Calculated properties

compound  symmetry  case  method  remark  result
SiH3Cl* → SiH3* + Cl* step on Ni-terminated δ-Ni2Si(100), indexed with b < a < c, at an Si precoverage of 13.4 nm⁻²  -  1.05 nm² cell  harmonic transition-state theory on RPBE//rev-vdW-DF2  the surface itself rearranges  base-10 logarithm of the per-site reverse rate constant in s⁻¹ at 300 °C and unit coverages -5.5
GaN  -  pair made of N-site O and Ga-site Sn (O_N–Sn_Ga), charge 0, Cs symmetry, local vibrational mode: the only one, in a phonon gap  RPBE at r2SCAN's lattice  its lab check passed, but had no case like this  harm. freq. 348 1/cm
Ti-substituted α-Ga2O3 (R-3c, 1.56% Ti on the Ga site, 6.5×10²⁰ cm⁻³)  -  periodic array of neutral dopants, at the undoped r2SCAN lattice, site symmetry 1, no spin-orbit coupling  TASK on r2SCAN geometries  not checked against measurements; another form is close in energy, and other methods may prefer it; other states lie between the host-like edges  computed gap between occupied and unoccupied bands of the doped supercell at the sampled k-points 0.422 eV
Ir  Fm-3m, #225  Ag randomly substituted for Ir, 2.9 per 100 lattice sites  r2SCAN on PBEsol geometries  -  rough proportion of the projected density of states (PDOS) at the Fermi energy due to iridium 99 %; rough proportion of the projected density of states (PDOS) at the Fermi energy due to silver 1 %
Rh(cod) adsorbed on Rh(100)  -  cod: 1,5-cyclooctadiene  rev-vdW-DF2  -  shortest bond from adsorbate Rh to surface Rh 2.61 Å; d_max(Rh-C) within the adsorbate 2.20 Å; length of the longest C-C bond within the adsorbed species 1.54 Å
beta-Si3N4  P63/m  Mg on Si's site next to Si on N's site, on the N site with 3 Si neighbours at a mean 1.73 Å, net spin 1 μB at charge 0 and 0 μB at charge -1, in a metastable form at charge 0  DD-r2SCAN + one-dimensional multiphonon theory with HSE06 coupling  it has rearranged away from the named sites; such values missed their lab check badly, and real capture can be far faster  direct multiphonon electron capture cross-section at 300 K, charge state 0 6.6e-24 cm²
perovskite SrTiO3/SrZrO3 (001) superlattice  -  3 and 1 cation planes in turn, stress-free  LDA  not checked against measurements  energy of formation from the perovskites, 0.75 SrTiO3 + 0.25 SrZrO3 53.8 meV per formula unit
slab model of the orthorhombic Pca21 ZrO2 (001) surface (free-standing, 6 cation layers)  -  polar axis c, with 1 HCl taken up on each face per 27 Å² cell, faces named by its polarization as cut  PBEsol on r2SCAN+rVV10 geometries  not checked against measurements; the film left that phase as it relaxed, and what it became depends on the search; sensitive to the arrangement of H  vacuum level difference between the polar faces (positive minus negative) 0.81 eV
H/Si(001)-(2×1)  -  reaction SiCl4(g) + H* → SiCl3* + HCl(g) (exchange with a surface group; the two bonds swap partners) at a surface Si atom, 2.36 nm² cell  ωB97M-V//r2SCAN+rVV10 with a CCSD(T) cluster correction  not checked against measurements  barrier height referenced to the adsorbed state 2.24 eV; relative energy of the transition state (zero = separated reactants) 1.87 eV; ΔE‡_rev (adsorbed products) 1.67 eV; max(E_j − E_i) over all states i and later states j of the reaction path, including the desorbed state 2.24 eV
reaction Ru(cymene)(chd)(g) + O2(g) → Ru(s) + cyclo[C(C(CH2)(CH3))CHCHC(CH3)CHCH](g) + C6H6(g) + 2 H2O(g)  -  chd: 1,3-cyclohexadiene, cymene: p-cymene  optB88-vdW//rev-vdW-DF2  this method missed its lab check, putting depositions too far uphill  reaction energy (electronic) -4.47 eV; Gibbs free energy of reaction at 200 °C and 1 bar partial pressure of each gas -6.20 eV; Gibbs free energy of reaction at 300 °C and 1 bar partial pressure of each gas -6.54 eV; Gibbs free energy of reaction at 400 °C and 1 bar partial pressure of each gas -6.88 eV
bare m-HfO2(-111) surface  -  O atom (bonded to C, and to Hf of the surface; O-C 1.29 Å, O-surface Hf 2.13 Å) of intact adsorbed CoCp(CO)2, coverage 0.76 per nm²  HSE06 ΔSCF on r2SCAN+rVV10 geometries  not checked against measurements  core-level O 1s binding-energy shift (relative to O bonded to C in gaseous CoCp(CO)2) -2.84 eV
gas-phase dissociative ionization e⁻ + Nb(O)H(OiPr)2 → Nb(O)H(OiPr) + OiPr⁺ (rearranged) + 2 e⁻  -  -  ωB97M-V//ωB97X-D3(BJ)  not checked against measurements  minimum energy thermochemically required for the reaction at 0 K 10.48 eV
unsupported (101) thin film of I41/amd anatase TiO2 with a thickness of 6 metal-atom layers  -  2×1 cell, bare, doped with 2 Sm for Ti and 1 O vacancy per 39 Å² cell, dopants in the middle layers  r2SCAN+rVV10  not checked against measurements  mean CN_eff(Sm) 5.55; average bond length d_avg at the Sm site 2.311 Å; average Bader charge of Sm 2.18 e; minimum Sm–Sm separation 3.60 Å; shortest Sm–V_O distance 0.84 Å; mean per-bond change in bond vector at large distances from the dopants 0.06 Å
an intermediate of the gas-phase ligand exchange Ir(CH3)3F3 + Al(CH3)3 → Ir(CH3)4F2 + Al(CH3)2F  -  doublet, whose only reacting bonds are the old Al-C and the new Al-F, off the path  ωB97X-D3(BJ)  -  aluminum–fluorine distance for the bond that the reaction forms 1.69 Å; Al-F Mayer bond order (bond formed by the reaction) 0.92
GaAs(110) (clean surface)  -  C atom (bonded to H and 2 C; C-C 1.38 to 1.41 Å) of intact adsorbed Pt(MeCp)Me3, coverage 0.74 per nm²  r2SCAN ΔSCF on r2SCAN+rVV10 geometries  not checked against measurements; partly dissociated, with a bond stretched by over 18%  core-level C 1s binding-energy shift (relative to C bonded to H, 2 C and Pt in gaseous Pt(MeCp)Me3, 1.43, 1.43 and 2.33 Å from its heavy neighbours) -1.14 eV; initial-state part of the C 1s shift (relative to C bonded to H, 2 C and Pt in gaseous Pt(MeCp)Me3, 1.43, 1.43 and 2.33 Å from its heavy neighbours) 0.14 eV; final-state (screening) part of the C 1s shift (relative to C bonded to H, 2 C and Pt in gaseous Pt(MeCp)Me3, 1.43, 1.43 and 2.33 Å from its heavy neighbours) -1.28 eV
an SnS-type monolayer of PbSnSeTe (Sn and Se above, Pb and Te below)  -  in a form with the polar displacement along the diagonal, on its own relaxed lattice  r2SCAN+rVV10  not checked against measurements  ΔE vs. the polar structure 23.05 meV per 4-atom cell
A-type La2O3  -  pair made of La-site Al and an O vacancy (Al_La–V_O), charge +1, at a 6-fold site of O, C1 but nearly Cs symmetry, atom: the defect's Al, with 4 O as neighbours  r2SCAN  -  highest single-atom vibrational wavenumber with all other atoms frozen 501 1/cm; second-highest vibrational wavenumber from the single-atom partial Hessian (all other atoms frozen) 499 1/cm; lowest principal Einstein frequency of the atom with the rest of the lattice held fixed 448 1/cm
amorphous Ga2O3  -  O atom (bonded to 3 Ga at 1.79 to 1.99 Å) (the higher in coupling of 2 such), defect-free, quenched sample 6  HSE06 on r2SCAN geometries  such values missed their lab check; a learned potential made the glass  ¹⁷O QCC (C_Q) 5.83 MHz
bilayer of GaSe-type Ga2SSe (S-Ga-Ga-Se from the bottom) on H-MoTe2 in AbA BaaB stacking  -  sites lettered from the bottom, anions in capitals, strained to a common lattice  rev-vdW-DF2 with spin-orbit coupling  not checked against measurements  VBM at K relative to the vacuum level above -4.823 eV; layer-resolved VBM weight (layer 1, numbered bottom to top) 100 %; layer-resolved VBM weight (layer 2, numbered bottom to top) 0.00 %; energy of the conduction band bottom at K with the top-side vacuum level set to zero -3.976 eV; layer 1 contribution to the CBM (layers counted from the bottom) 100 %; layer 2 contribution to the CBM (layers counted from the bottom) 0.00 %
CHC* dissociation into CH* and C* on the Si/Ti-terminated Ti5Si3(0001) surface  -  -  rev-vdW-DF2  this method missed its lab check; the program warned about an electronic state  forward activation barrier from the adsorbed reactant 1.97 eV
gas-phase ion-pair formation e⁻ + YH(tBu)2 → Y(tBu)2⁺ (rearranged) + H⁻ + e⁻  -  -  B2GP-PLYP-D3(BJ)//ωB97X-D3(BJ)  not checked against measurements  minimum energy thermochemically required for the reaction at 0 K 7.34 eV
a-SiO2 (4.1 F/nm²)  -  N atom (bonded to 2 C, and to Si of the surface) of intact adsorbed 1,2,4-triazole, coverage 0.69 per nm²  r2SCAN+rVV10  one small patch, and a learned potential made the glass; the surface is metastable, as it has a lower form  shortest N–C bond 1.32 Å; largest bonded N–C distance 1.36 Å; N–Si bond length to the surface 2.03 Å; Δz above the uppermost heavy atom of the adsorbate-free surface 0.2 Å
single Ta adatom at a close-packed step on vicinal Cu(100)  -  -  RPBE  the same calculation in r2SCAN+rVV10 missed its lab check on barriers; the adatom is metastable, as it's lower once it enters or rearranges the surface; functionals disagree on its spin  step-edge diffusion barrier (hopping along the step's foot) 0.387 eV; E_a for step descent by hopping (initial state at the upper step edge) 1.355 eV; E_a for step descent by exchange (initial state at the upper step edge) 0.204 eV
wurtzite ZnO  P63mc  Cu on Zn's site next to interstitial Li, charge +1, C1 symmetry, local vibrational mode: the highest of 2, mainly a stretch of O-Li  PBEsol at r2SCAN's lattice  its lab check passed, but had no case like this; may lie within the host's longitudinal optical band  harm. freq. 595 1/cm